Within r2SCAN+rVV10, K2PaRbS4 (P2/m) is found to have a formation energy of -1.7 eV per atom.